DFT results

transition-state theory on RPBE//r2SCAN+rVV10 gives the etch step (*Ge)(*GeH)2GeF + HF(g) + HF(g) → (*GeH)2GeF2 + *GeH + HF(g) (HF breaking the Ge-Ge back bond, with a second HF as the proton's relay) on Ge(110), with one H on each top Ge atom (1.36 nm² cell) (remark: r2SCAN+rVV10 missed its lab check on barriers; the relay never takes the proton) a log10(k/s⁻¹) for barrier crossing from the adsorbed state at 25 °C of -18.2, a log10(k/s⁻¹) for barrier crossing from the adsorbed state at 250 °C of -5.1 and a log10(k/s⁻¹) for barrier crossing from the adsorbed state at 600 °C of 1.8.